Formula	Space group	System	measured	Theory	Result
K3MoF6	Fm-3m	-	density 3.23 g/cm³ ((NH4)3FeF6 type)	r2SCAN	density 2.98 g/cm³; cohesive energy 4.21 eV/atom
rock-salt HoTe	-	-	-	r2SCAN	density 8.53 g/cm³; energy above competing phases 42 meV/atom; states at Fermi level 0.54 per eV per atom
(NH4)2TcCl6	Fm-3m	-	-	r2SCAN+rVV10	density 2.47 g/cm³; energy above competing phases -50 meV/atom; cohesive energy 3.37 eV/atom
AcPuSn	I4/mmm	-	-	PBE	density 9.62 g/cm³; energy above competing phases 29 meV/atom; cohesive energy 3.87 eV/atom; states at Fermi level 1.90 per eV per atom
LiDyTe2	P2/m	-	-	r2SCAN+rVV10	density 5.76 g/cm³; energy above competing phases 27 meV/atom
Rb3Mg2F7	I4/mmm	-	-	PBE	density 3.82 g/cm³; energy above competing phases 1 meV/atom; cohesive energy 4.27 eV/atom
GeSiH2F6	R3m	-	-	rev-vdW-DF2	density 2.29 g/cm³; energy above competing phases 131 meV/atom
CuZn2GaTe4	I-42m	-	-	r2SCAN+rVV10	density 5.85 g/cm³; energy above competing phases 5 meV/atom; cohesive energy 2.99 eV/atom
Mn4Fe11Ga5	P4/m	-	-	r2SCAN	density 7.86 g/cm³; energy above competing phases 22 meV/atom; cohesive energy 4.03 eV/atom; states at Fermi level 0.57 per eV per atom
Fe2VF6	P42/mnm	-	-	r2SCAN+rVV10	density 4.26 g/cm³; energy above competing phases 52 meV/atom; cohesive energy 4.84 eV/atom
AgMn2GaSe4	Pmn21	-	-	r2SCAN+rVV10	density 5.10 g/cm³; energy above competing phases 13 meV/atom; cohesive energy 3.70 eV/atom
RbF·H2O	Cmce	-	-	r2SCAN+rVV10	density 3.16 g/cm³; energy above competing phases 29 meV/atom; cohesive energy 3.65 eV/atom
UON	F-43m	-	-	PBEsol	density 12.15 g/cm³; states at Fermi level 1.12 per eV per atom
Lu2BiO4I	Cmcm	-	-	PBE	density 9.16 g/cm³; energy above competing phases 168 meV/atom; cohesive energy 5.48 eV/atom
GdNbO4	C2/c	-	-	r2SCAN+rVV10	density 6.93 g/cm³; energy above competing phases -117 meV/atom; cohesive energy 7.21 eV/atom
FePdF6	P-1	-	-	r2SCAN+U	density 4.50 g/cm³; energy above competing phases 22 meV/atom
Fe4SiP3	Pm	without spin polarization	-	r2SCAN	density 6.48 g/cm³; cohesive energy 4.52 eV/atom; states at Fermi level 0.375 per eV per atom
RbNaSn2	P21/c	-	-	r2SCAN	density 3.51 g/cm³; energy above competing phases 29 meV/atom; cohesive energy 2.39 eV/atom
Th2IrS	R-3m	-	-	r2SCAN	density 11.06 g/cm³; energy above competing phases 20 meV/atom; cohesive energy 7.04 eV/atom; states at Fermi level 0.91 per eV per atom
KPF6	R-3	-	KPF6 (phase not stated): density 2.55 g/cm³ (298 K)	r2SCAN	density 2.95 g/cm³; energy above competing phases -194 meV/atom; cohesive energy 4.21 eV/atom
CuCl	P3	without spin polarization	CuCl (F-43m): cohesive energy 142.7 kcal/mol; CuCl (cubic, F-43m): density 4.14 g/cm³ (298 K)	r2SCAN	density 3.09 g/cm³; cohesive energy 3.12 eV/atom
CsClO4·H2O	C2	-	-	r2SCAN+rVV10	density 3.24 g/cm³; energy above competing phases 43 meV/atom; cohesive energy 3.20 eV/atom
monoclinic ReO2	-	-	density 11.4 g/cm³ (distorted rutile)	r2SCAN	density 11.16 g/cm³; energy above competing phases 92 meV/atom; cohesive energy 5.96 eV/atom; states at Fermi level 0.44 per eV per atom
Na3PO4	P-43m	-	Na3PO4 (P-421c): cohesive energy 3550.7 kJ/mol (enthalpy of atomisation at 298.15 K)	r2SCAN	density 2.53 g/cm³; energy above competing phases 78 meV/atom; cohesive energy 4.54 eV/atom
SmPtSb	F-43m	-	-	PBE	density 10.31 g/cm³; energy above competing phases -129 meV/atom
LuMgGaO4	R3m	-	-	r2SCAN	density 6.63 g/cm³; energy above competing phases 37 meV/atom; cohesive energy 5.85 eV/atom
Ac2CoInO6	Fm-3m	without spin polarization	-	r2SCAN+U	density 9.35 g/cm³
CdI2-type ZrSe2	-	-	density 5.47 g/cm³	optB86b-vdW	density 5.49 g/cm³; energy above competing phases -89 meV/atom
Li2CaGeO4	I-4	-	-	r2SCAN	density 3.22 g/cm³; energy above competing phases 108 meV/atom; cohesive energy 4.90 eV/atom
KCu4MgV3O13	P21/m	-	-	r2SCAN	density 4.28 g/cm³; energy above competing phases 12 meV/atom; cohesive energy 5.09 eV/atom
NpOsIr	Imma	-	-	PBE	density 19.11 g/cm³; energy above competing phases 24 meV/atom; cohesive energy 7.17 eV/atom; states at Fermi level 2.41 per eV per atom
FeS2O6F2	C2	-	-	r2SCAN+U	density 2.95 g/cm³; energy above competing phases 33 meV/atom